| crystal | space group | case | method | remark | result |
|---|---|---|---|---|---|
| gas-phase reaction [Mg(OtBu)2]2 → 2 Mg(OtBu)2 | - | - | ωB97M-V//PBE0-D3(BJ) | not checked against measurements | heat of dissociation at 298 K 299.9 kJ mol⁻¹; reaction free energy at 298 K and 1 bar 242 kJ mol⁻¹; reaction free energy at 500 K and 1 bar 199 kJ mol⁻¹; reaction free energy at 700 K and 1 bar 158 kJ mol⁻¹ |
| aluminum nitride (AlN) | - | point defect Ta_Al, charge +2, no free-carrier scattering, 1e20 defects/cm³, averaged over directions | HSE06 (partly with r2SCAN force constants) + T-matrix and Boltzmann transport | the same calculation in r2SCAN missed its lab check on dopants that give free carriers; the defect's scattering is probably a little low | phonon thermal conductivity at 300 K with defect-induced force-constant changes but no mass difference 234 W m-1 K-1 |
| a-W80O20 | - | melt-quenched | r2SCAN on PBEsol geometries | a learned potential made the glass | approximate W share of the PDOS at E_F 96 %; approximate O share of the PDOS at E_F 4 % |
| gas-phase ion-pair formation e⁻ + GeMeF → GeF⁺ + CH3⁻ + e⁻ | - | - | CCSD(T)//ωB97X-D3(BJ) | not checked against measurements | thermochemical reaction threshold ΔE(0 K) 10.23 eV |
| L12 ScGa3 | - | (110) top surface, current along [001], single crystal with fully diffuse surfaces | r2SCAN + a Boltzmann size-effect model | not checked against measurements; its bulk resistivity comes from a calculation that missed its lab check | electrical resistivity at T = 295 K for a square cross-section interconnect line with 5 nm width 33.0 μΩ-cm; electrical resistivity at T = 295 K for a square cross-section interconnect line with 10 nm width 22.7 μΩ-cm; electrical resistivity at T = 295 K for a square cross-section interconnect line with 20 nm width 17.4 μΩ-cm |
| polar orthorhombic (Pca21) ZrO2 with Si on 3.12% of the cation sites and uncompensated vacancies on 1.56% of the O sites | - | stress-free, one quasi-random Zr31SiO63 cell, uniform polarization reversal with oxygen crossing the cation planes, through Pbcm | r2SCAN+rVV10 | this method missed its lab check; real films switch at far lower fields | forward-switching intrinsic E_c, from the steepest gradient of the energy–polarization path 14.5 MV/cm; intrinsic switching field from the maximum slope of the energy path, backward 15.5 MV/cm |
| Al–I bond cleavage (Al(CH3CH(CH2)CH3)2I* → Al(CH3CH(CH2)CH3)2* + I*) on the Al/Sc termination of Al3Sc(111) | - | - | rev-vdW-DF2 | - | TS Al···I distance (bond cleavage) 3.64 angstrom; magnitude of the imaginary frequency at the transition state in the rigid-slab approximation 17 cm⁻¹; Q_ads^TS (Bader, net) -0.78 e; ZPE correction to E_a,fwd 0.00 eV |
| the gas-phase ligand exchange Ir(EtCp)(cod) + Al(CH3)3 → Ir(CH3)(cod) + Al(EtCp)(CH3)2 | - | cod: 1,5-cyclooctadiene | ωB97M-V//ωB97X-D3(BJ) | not checked against measurements | singlet TS enthalpy at 298 K with respect to the isolated reactants (step 1 of 2) 96.8 kJ mol⁻¹ |
| aluminum arsenide (AlAs) | - | Si_Al-O_As associate, charge +1, C3v symmetry, local vibrational mode: the highest of 5, 2-fold degenerate | RPBE at r2SCAN's lattice | - | harmonic vibrational frequency (64-site supercell, single k-point) 475 cm⁻¹ |
| gas-phase reaction Hf(CH3O)3Cp + cyclo[CH2SiH2CH2SiH2] → Hf(CH2SiH2CH2SiH2OCH3)(CH3O)2Cp | - | second reactant: a molecular model of a carbosilane ring of two Si; surface modeled: a low-k organosilicate | ωB97M-V//ωB97X-D3(BJ) | not checked against measurements; the new group bends back onto the metal, which a surface may not allow; the bond is only partly broken in the product | enthalpy of reaction at 298 K -67.9 kJ mol⁻¹; molar Gibbs energy change on reaction at 100 °C and a pressure of 1 bar 23.4 kJ mol⁻¹; molar Gibbs energy change on reaction at 200 °C and a pressure of 1 bar 45.9 kJ mol⁻¹; molar Gibbs energy change on reaction at 300 °C and a pressure of 1 bar 68.0 kJ mol⁻¹; molar Gibbs energy change on reaction at 400 °C and a pressure of 1 bar 89.6 kJ mol⁻¹ |
| the (-311) twin boundary in monoclinic HfO2 | - | - | PBEsol | not checked against measurements | grain boundary energy 1.084 J m⁻² |
| α-cristobalite SiO2(101) with 4.9 single silanols per nm² | - | reaction O-Zr(NMe2)3* → O-Zr(NMe2)(NMeCH2)* + HNMe2 (hydrogen transfer between ligands; following O-H* + Zr(NMe2)4 → O-Zr(NMe2)3* + HNMe2; the grafted Zr is bonded to one O and one OH of the surface), 1.63 nm² cell | RPBE//r2SCAN+rVV10 | not checked against measurements; a lower path may exist; other bonds change too | E_a,rev (from adsorbed products) 0.84 eV |
| aqueous-phase [CrO2F2] | - | tetrahedral, singlet | B3LYP-D4/C-PCM with no outer waters | - | ZPVE 30.6 kJ mol⁻¹; CN_Cr 4 |
| atomic N adsorbed on Si/Ti-terminated C54-TiSi2(131) (axes a < b < c) | - | - | RPBE//rev-vdW-DF2 | the same calculation in rev-vdW-DF2 missed its lab check | formation energy w.r.t. NH3(g) + H2(g) -0.38 eV |
| SiI_ads → I_ads + Si_ads step on the Si-terminated Mo3Si(110) surface | - | - | RPBE//rev-vdW-DF2 | not checked against measurements | reaction energy with each species adsorbed separately -0.11 eV |
| product complex of the gas-phase protolysis ScCp3 + HCl → ScCp2Cl + CpH | - | singlet | ωB97X-D3(BJ) | - | d(Sc–C) for the bond broken by the reaction 2.93 angstrom; Mayer bond order for the scandium–carbon bond that undergoes cleavage in the reaction 0.28; d(H–Cl) for the bond broken by the reaction 2.89 angstrom; Mayer bond order for the hydrogen–chlorine bond that undergoes cleavage in the reaction 0.00; Sc–Cl distance (bond formed in the reaction) 2.40 angstrom; Sc-Cl MBO (bond formed on reaction) 0.97 |
| amorphous InGaZnO4 | - | O atom (bonded to 1 In, 1 Ga and 1 Zn; 3.73 Å from the defect) at an O vacancy holding two H (charge +2; as one H on metal and a hydroxyl; the missing O was bonded to 2 In, 1 Ga and 1 Zn; nearest metals Ga at 2.0 Å, In at 2.2 Å, Zn at 2.5 Å, In at 2.5 Å and Zn at 3.2 Å) | HSE06 on r2SCAN geometries | such values missed their lab check; a learned potential made the glass | nuclear quadrupole coupling constant C_Q of ¹⁷O 4.65 MHz |
| conversion of the ring species cyclo[C(CH2CH3)(O)CHCHCHCHCH]* to cyclo[C(CH2CH3)(O)CHCCHCHCH]* with release of H* onto Ru(0001) | - | - | r2SCAN+rVV10//rev-vdW-DF2 | the same calculation in rev-vdW-DF2 missed its lab check | E_TS − E_IS, with the adsorbed reactant as initial state 0.86 eV |
| an isolated pair of neutral Ne and Y atoms | - | lowest electronic state found, relative to the separate atoms | scalar-relativistic PBE0 | not checked against measurements | interaction energy ΔE_int at 1.1 Å 45.48 eV; interaction energy ΔE_int at 1.2 Å 30.78 eV; interaction energy ΔE_int at 1.3 Å 20.70 eV; interaction energy ΔE_int at 1.4 Å 13.78 eV; interaction energy ΔE_int at 1.5 Å 9.097 eV; interaction energy ΔE_int at 1.6 Å 5.985 eV |
| Mo(100) + 7.6 F/nm² (adsorbed on the bare surface) | - | reaction HF(g) → F(surface) + 1/2 H2(g), 0.79 nm² cell | rev-vdW-DF2//r2SCAN+rVV10 | r2SCAN+rVV10 missed its lab check; r2SCAN+rVV10's magnetism here may be an artefact | mean ΔE_rxn from zero up to this coverage -1.62 eV |
| gas-phase dissociation Si(O)Me → SiO + CH3 | - | - | PBE0-D3(BJ)//ωB97X-D3(BJ) | not checked against measurements | ΔE_diss(0 K) 1.14 eV |
| gas-phase reaction WF2Cl4 → WFCl4 + F | - | - | ωB97M(2)//PBE0-D3(BJ) | - | reaction enthalpy for bond cleavage at 298 K 378.1 kJ mol⁻¹ |
| bare W(110) | - | reaction Hf(NMe2)4 → Hf(NMe2)3* + NMe2* (Hf(NMe2)4 = tetrakis(dimethylamido)hafnium) at a full inhibitor layer of 2,2,6,6-tetramethyl-3,5-heptanedione (enol) (bound by Hthd → C11H19O2* + ½ H2; 1.3 per nm²), 1.48 nm² cell | rev-vdW-DF2//r2SCAN+rVV10 | not checked against measurements | transition-state energy relative to the separated reactants 1.00 eV; activation barrier from the adsorbed state 1.72 eV; change in transition-state energy on inhibition, inhibited minus uninhibited, most favourable site on each surface 4.00 eV; reaction energy from the separated reactants to the adsorbed products 0.33 eV |
| Cl-covered Si(001)-2×1, with one Ge atom just under the site | - | reaction H2(g) + Cl* → H* + HCl(g) (exchange with a surface group; the two bonds swap partners) at a surface Si atom, 2.36 nm² cell | rev-vdW-DF2//r2SCAN+rVV10 | not checked against measurements | activation energy from the adsorbed state 1.97 eV; transition-state energy relative to the separated reactants 1.93 eV; E_a,rev (from adsorbed products) 1.29 eV |
| In-Ga-O in the amorphous phase (In:Ga at. ratio 1:1) | - | In atom (neighbours O at 2.12, 2.15, 2.18, 2.20, 2.26 and 2.34 Å; nearest metal Ga at 3.05 Å; 4.8 Å from the defect) at an O vacancy (charge +1; the missing O was bonded to 1 In and 2 Ga; nearest metals Ga at 1.7 Å, Ga at 1.8 Å, In at 2.5 Å, In at 3.5 Å and In at 3.8 Å) | LAK on r2SCAN geometries | a learned potential made the glass; this form is never the stable one in HSE06 | l = 0 component of the spin population in the atom's PAW augmentation sphere 0.002 electrons; p spin population ρ_p inside the atom's PAW sphere 0.001 electrons; net spin of d character in the atom's projector augmented-wave sphere 0.001 electrons |
| H/Si(111) at a coverage of one H on every top-layer Si atom | - | etch step (*Si)GeCl3 → *SiCl + GeCl2(g) (GeCl2 leaving), 1.15 nm² cell | r2SCAN+rVV10 | this method missed its lab check on desorption | reaction energy (products separated) 0.79 eV; desorption energy of the gas-phase product 0.35 eV |
| amorphous phase of In-Ga-Zn-O with 5:1:3 cation stoichiometry | - | In atom (bonded to 4 O and 1 H; to 5 O without the defect; 2.03 Å from the defect) at interstitial H (charge -1; as H on metal; nearest metals In at 2.0 Å, In at 2.0 Å, Zn at 2.4 Å, Zn at 2.8 Å and In at 3.6 Å) | LAK on r2SCAN geometries | such values missed their lab check, which had only other elements; a learned potential made the glass; usually not the lowest form at this charge | ¹¹⁵In NQCC (C_Q) -159 MHz |
| Ga-Zn-O in the amorphous phase (Ga:Zn at. ratio 1:2) | - | Zn atom (neighbours O at 1.86, 1.93 and 1.94 Å; nearest metal Ga at 2.84 Å; 2.45 Å from the defect) at an O vacancy (charge +1; the missing O was bonded to 4 Zn; nearest metals Zn at 1.8 Å, Zn at 2.4 Å, Zn at 2.5 Å, Zn at 2.5 Å and Ga at 3.2 Å) | HSE06 on r2SCAN geometries | not checked against measurements; a learned potential made the glass; the isotropic part lacks core polarization; this form is never the stable one in HSE06 | ⁶⁷Zn isotropic hf coupling 24.6 MHz; ⁶⁷Zn hyperfine principal value (smallest in magnitude) 22.3 MHz; principal ⁶⁷Zn hyperfine coupling constant of intermediate magnitude 22.8 MHz; ⁶⁷Zn hyperfine principal value (largest in magnitude) 28.6 MHz |
| Ta3B4 | Immm | r2SCAN structure, axes a < b < c | r2SCAN | - | ⟨v_F⟩ 8.09 ×10⁵ m/s |
| gaseous AlH2(tBu)⁺ | - | doublet, cation of: (tert-butyl)dihydridoaluminium | ωB97X-D3(BJ) | - | zero-point energy correction 3.619 eV |
| PF on Co(0001) | - | - | r2SCAN+rVV10//rev-vdW-DF2 | the same calculation in rev-vdW-DF2 missed its lab check | formation energy w.r.t. HF(g) + PH3(g) + H2(g) -1.63 eV |
| wurtzite-structure AlN containing 16.7 at.% zinc and 16.7 at.% titanium relative to total cations | - | stress-free, one quasi-random Al32Zn8Ti8N48 cell, lowest unconstrained path found for polarization reversal in 48 formula units | LDA | not checked against measurements | ferroelectric switching barrier 84.9 meV per formula unit |